We ran G0W0@ωB97X-D3(BJ)//ωB97X-D3(BJ) on gaseous BCl2I (name: dichloroiodoborane) and found that its vertical ionization energy from occupied level 7 (counted from the HOMO, degenerate levels as one) is 15.3 eV and its vertical ionization energy from occupied level 8 (counted from the HOMO, degenerate levels as one) is 17.4 eV. When cubic indium arsenide (No. 216) (fully relaxed (110)[001] shear deformation) is calculated with r²SCAN, the strain perpendicular to the slip plane at a shear strain of 21% is 0.8 %, the strain perpendicular to the slip plane at a shear strain of 24.5% is 1.5 %, the strain perpendicular to the slip plane at a shear strain of 26.2% is 2.5 %, the strain perpendicular to the slip plane at a shear strain of 27.1% is 3.1 % and the strain perpendicular to the slip plane at a shear strain of 28% is 3.9 %. When the removal of one surface atom as TaO2(g) on O-covered cubic TaN(100) at a coverage of 7.8 O atoms/nm², starting from the clean surface (A = 0.77 nm² per surface cell) is calculated with r2SCAN+rVV10 (remark: not checked against measurements; a rebuilt layer, which a real surface needn't reach; an upper bound; r2SCAN+rVV10's magnetism here may be an artefact; the starting surface has a lower form), the removal energy at the easiest site found, with any ligands taken from the surface is 8.77 eV. We ran HISS on H_i in a-In-Ge-O (In:Ge = 5:1) (averaged over sites, E_F = CBM, ½H2 reference) (remark: a learned potential made the glass; not checked against measurements) and found that its formation energy in charge state +1 is -0.83 eV and its DFE in charge state -1 (hydride only in charge state -1) is 1.09 eV. We ran rev-vdW-DF2//r2SCAN+rVV10 on Ti(NMe2)4 adsorbed on Si0.5Ge0.5(100), with OH on each dimer's Si and H on its Ge, on alternate sides of the row (molecularly adsorbed at 0.82 per nm²) (remark: not checked against measurements; one random arrangement of the alloy) and found that its adsorption energy, negative when adsorption is favourable is -0.91 eV. When a single Hf adatom at an A step (with a square microfacet) of Co(0001) is calculated with RPBE (remark: the same calculation in r2SCAN+rVV10 missed its lab check on metal adatoms), the adatom adsorption energy at the lower step edge, referenced to the isolated atom (negative if bound) is -6.330 eV. We ran DD-PBE0 on HSE06 geometries on the (F_O–Ta_Hf) defect complex in HZO (No. 7) (polar orthorhombic phase, Hf and Zr in alternate (001) planes, charge -1, spin 1/2, on the O site with 2 Hf and 2 Zr at a mean 2.19 Å, about C1 symmetry, nucleus: Zr with 7 O at 2.04 to 2.31 Å, 3.17 Å from the atom with the most spin) (remark: hardly checked against measurements for such a metal; this charge is never the stable one; the isotropic part is numerically unsure by about 3 MHz; the isotropic part lacks core polarization) and found that its ⁹¹Zr isotropic hyperfine coupling constant is 20.1 MHz. We ran LAK on r2SCAN geometries on a Ga atom (with a share of the trapped electrons; neighbours O at 1.86, 1.91 and 1.98 Å; nearest metal Ga at 2.38 Å; 5.47 Å from the defect) at interstitial H (charge -1; as a hydroxyl; nearest metals Ga at 2.6 Å, Ga at 2.6 Å, Ga at 2.8 Å, Ga at 2.8 Å and In at 3.0 Å) in indium gallium oxide (amorphous, 1 In per 5 Ga) (remark: such values missed their lab check; a learned potential made the glass; the structure isn't a minimum in HSE06; metals trap two of the electrons, and in HSE06 such forms are almost never as stable as charge +1; includes a lasting rearrangement of the glass) and found that its ⁷¹Ga C_Q is 22.4 MHz and its quadrupolar asymmetry parameter η_Q is 0.46. We ran LDA on r2SCAN+rVV10 geometries on a slab model of the monoclinic Hf0.5Zr0.5O2 (001) surface (P21/c, free-standing, 6 cation layers) (Hf/Zr planar ordering, 2×1 surface supercell, bare, 2 Dy_Hf and 1 V_O per 53 Å² cell, dopants in the central layers) (remark: not checked against measurements) and found that its solution energy per Dy from bixbyite-type (C-type) Dy2O3, precipitating monoclinic HfO2 is 0.513 eV per Dy. When vacancy-assisted Sn migration in cubic nickel disilicide (No. 225) (occupying the Si lattice site, associated with a missing Si atom) is calculated with RPBE on r2SCAN geometries (remark: not checked against measurements; an upper bound; activation energies built on it missed their lab check), the migration barrier in all three dimensions is 1.30 eV and the highest saddle-point energy for solute jumps, relative to the most stable solute–vacancy pair is 0.61 eV. We ran HISS on H_i in a-In-Ga-O (In:Ga = 3:1) (simulation cell of 180 atoms, sample ID 4, Fermi level at the conduction band bottom, energies vs. ½H2) (remark: a learned potential made the glass; the activation energy is too high, to judge by measurements; corrected for the glass's own relaxation) and found that its E_form,min + E_mig (long-range), charge +1 is 0.19 eV. We ran r2SCAN-D4//ωB97X-D3(BJ) on the gas-phase ligand exchange Ru(CH3)Cp(CO)2 + GeH4 → RuHCp(CO)2 + GeH3CH3 (remark: not checked against measurements; part of the path wasn't followed, so the barrier may be higher; a far lower saddle may exist) and found that its 298 K enthalpy of the transition structure for elementary step 1 of 2 on the singlet PES relative to infinitely separated reactants is 169.4 kJ/mol.